Calculated properties

wurtzite gallium(III) arsenide by LDA -> formation energy -0.3 eV/atom; vs expt.: GaAs (F-43m): formation enthalpy -71 kJ/mol (298 K)
AgInAsCl [P3m1], +2% biaxial strain in the (0001) plane, other dimensions held by r2SCAN+rVV10 -> calculated band gap 0.6 eV
trigonal HgZn$_{3}$S$_{2}$Te$_{2}$ [P3m1], -3% (0001) biaxial strain by Stillinger-Weber (force field) -> energy relative to the unstrained cell 26.71 meV/atom, mean in-plane stress, positive in tension -6.074 GPa
trigonal lanthanum yttriate [P3m1], -2.25% uniaxial deformation along [1-100] by PBE -> energy relative to the unstrained cell 0.926 meV/atom, uniaxial stress, positive in tension -1.039 GPa
beta-MgPd$_{3}$ [Pm-3m] by PBEsol -> lattice constant a 3.906 Å, density 9.576 g/cm³, mean distance to the nearest neighbour 2.762 Å
tetragonal Li$_{2}$TaNbO$_{6}$ [I4mm], -0.75% (001) biaxial strain by BLYP -> volume 13 Å³/atom
trigonal MgZnSe$_{2}$ [P3m1] by PBEsol+U -> lowest optical phonon at the zone centre (negative if imaginary) 50.87 cm⁻¹, mean electronic relative permittivity 5.898, long-wavelength refractive index (mean over directions) 2.429
GeSe, sheet, +3% biaxial strain in its plane by LDA -> ionization energy 4.9 eV
orthorhombic SnGeO$_{4}$ [Cmmm] by PBE0 -> calculated band gap 3.6 eV
monoclinic InVTe$_{4}$ [P2/m], +0.75% (001) biaxial strain by PBE+D3(BJ) -> density of states within about 0.2 eV of the Fermi level 0.760 states/eV per atom, spin polarisation near the Fermi level 14.26 %, largest spin moment on one atom 0.994 μB, energy relative to the unstrained cell 0.454 meV/atom, mean in-plane stress, positive in tension 0.407 GPa
monoclinic SnCSi$_{2}$O$_{8}$ [C2] by SCAN (remark: doubtful) -> hole mass (harmonic mean over directions) 3.572 m_e
Ta3Nb2VN6 [Pm], -3% biaxial strain in the (100) plane, other dimensions held by PBE -> calculated band gap 0.0 eV